Computed values

1. α-cristobalite SiO2(101) with 4.9 single silanols per nm², reaction O-SiH3* + OH → O-SiH2* + H2O (hydrogen abstraction by a radical; following O-H* + SiH3(NiPr2) → O-SiH3* + HNiPr2; the grafted Si is bonded to one O of the surface), 1.63 nm² cell: r²SCAN+rVV10 (remark: not checked against measurements; no saddle was found) energy barrier from the path's initial state 0.00 eV, effective barrier with desorption included (largest climb from any state to a later one along the reaction path) 0.64 eV